Within r2SCAN meta-GGA, a Ga-for-In substitution adjacent to a N-for-O substitution in c-indium oxide (charge -1, C1 symmetry) is found to have a length of the defect's N-Ga bond of 1.977 Å and a total spin moment m_spin of 0 μB. Within PBEsol at r2SCAN's lattice, a N-for-O substitution adjacent to the O vacancy in β-gallium oxide (space group C2/m, #12) (charge -1, at a 4-fold site of O and a 3-fold site of O, C1 symmetry) is found to have a length of the shortest N–Ga bond at the defect center of 1.857 Å.